Task: estimate the r2SCAN result for Pt-for-Pd substitution in amorphous Pd80Si20 (unweighted average over sites) (remark: a learned potential made the glass).
Answer: Pt Bader charge -0.74 e, Pt Bader volume 18.4 Å3, magnetic moment of the platinum atom, m(Pt) 0 μB and separation of the platinum atom from its closest neighbor 2.36 Å

Q: What does r2SCAN give for Pt diffusion by exchange with a vacancy in tetragonal Ti2CN [#141] (ordered alloy, substitutional on the Ti site, paired with a Ti vacancy)?
A: The QTAIM (Bader) net atomic charge of Pt at the saddle point is 0.24 e, the local magnetic moment on Pt in the transition state is 0 μB, the relaxation volume at the saddle point is 8.5 Å3, the nearest platinum-carbon distance at the transition state is 2.04 Å, the nearest platinum-nitrogen distance at the transition state is 2.15 Å and the nearest platinum-titanium distance at the transition state is 2.49 Å.

Task: estimate the r2SCAN on r2SCAN+rVV10 geometries result for a surface Pt atom (bonded to 9 Pt, and to C of the adsorbate; 0.1 Å above the adsorbate-free surface's top heavy atom; one of 2 alike) beside the adsorbed product of the step CoCp(CO)2 → Co(C5H5)(CO)* + CO* on pristine platinum (111) substrate (coverage 0.94 × 10¹⁴ cm⁻²) (remark: not fully relaxed in its magnetic state; the product may have lower forms).
Answer: Bader charge on Pt in the ground state 0.04 e, final-state partial charge on Pt from Bader analysis, including the charge of the core hole 0.09 e and spread of initial-state Pt 4f7/2 binding-energy shifts over like sites (maximum minus minimum) 0.26 eV

Q: What does r2SCAN give for amorphous HfO2 with one added Pt atom (0 charge state, average over supercells) (remark: a learned potential made the glass)?
A: The Bader charge on the platinum (Pt) atom before migration is -0.07 e, the initial-state total magnetic moment for migration is 0.0 μB, the shortest interatomic distance to Pt in the initial state of migration is 2.02 Å and the strain energy of the amorphous host at the initial state of the hop is 1.23 eV.

Q: What does r2SCAN give for Pt_{Al} in hexagonal AlTi2N [#194]?
A: The net Bader charge of platinum is -2.66 e, the Pt site moment, m(Pt) is 0 μB, the relaxation volume is -0.1 Å3, the shortest Pt-Ti interatomic distance is 2.84 Å and the shortest Pt-Al interatomic distance is 2.89 Å.

Q: What does r2SCAN give for interstitial Pt in V2N [P-31m]?
A: The net Bader charge of platinum is -1.75 e, the Pt site moment, m(Pt) is 0 μB, the relaxation volume is 20.9 Å3 and the shortest Pt-V interatomic distance is 2.26 Å.

Q: What does r2SCAN on r2SCAN+rVV10 geometries give for a Pt atom (bonded to 4 C, and to N of the surface) of intact adsorbed Pt(MeCp)Me3 on GaN(10-10) (clean surface) (coverage 1.01 × 10¹⁴ cm⁻²) (remark: partly dissociated, with a bond stretched by over 18%; at best metastable, as a reacted form is lower)?
A: The Bader charge on Pt in the ground state is 0.59 e, the final-state partial charge on Pt from Bader analysis, including the charge of the core hole is 0.56 e and the Bader electrons gained by the adsorbate upon core-hole creation (overestimates the charge transfer) is 0.34.